1. hexagonal CaAuAs (space group P-62m, #189): WC (remark: doubtful) density of electronic states g(E) within roughly 0.2 eV on either side of the Fermi level 0.116 states/eV per atom
2. cubic TiCoPtZn (space group F-43m, #216): DFT-LDA (remark: not the ground state) density of electronic states g(E) within roughly 0.2 eV on either side of the Fermi level 0.715 states/eV per atom, mean magnitude of the group velocity on the Fermi surface 2.857 10⁵ m/s, spin polarization near the Fermi level 4.59 %, maximum atom-resolved spin moment 0.560 μ_B
3. tetragonal Pd2AuSn (space group P4/mmm, #123): DFT (PBEsol) density of electronic states g(E) within roughly 0.2 eV on either side of the Fermi level 0.661 states/eV per atom, Voigt–Reuss–Hill shear modulus 22.11 GPa, Young's modulus (Voigt–Reuss–Hill average) 63.44 GPa, second-order elastic constant C11 186.7 GPa, second-order elastic constant C12 157.5 GPa, second-order elastic constant C13 147.7 GPa
4. orthorhombic Cu3MnSe2S2 (space group Cmm2, #35): BEEF-vdW density of electronic states g(E) within roughly 0.2 eV on either side of the Fermi level 0.335 states/eV per atom, spin polarization near the Fermi level 98.58 %, maximum atom-resolved spin moment 2.280 μ_B
5. orthorhombic NbW5Mo (space group Fmm2, #42), (010) in-plane biaxial strain of +2%, no out-of-plane cell relaxation: HSE03 density of electronic states g(E) within roughly 0.2 eV on either side of the Fermi level 0.361 states/eV per atom
6. hexagonal Zr4TiC2Se (space group P-6m2, #187): HSE06 hybrid DFT density of electronic states g(E) within roughly 0.2 eV on either side of the Fermi level 0.371 states/eV per atom
7. monoclinic ordered W0.4Mo0.6 (space group C2/m, #12), constrained to the Nb2Mo3 lattice: r2SCAN meta-GGA density of electronic states g(E) within roughly 0.2 eV on either side of the Fermi level 0.496 states/eV per atom
8. ZrCo2Sb2 (space group P-3m1), at 3 GPa: WC density of electronic states g(E) within roughly 0.2 eV on either side of the Fermi level 0.774 states/eV per atom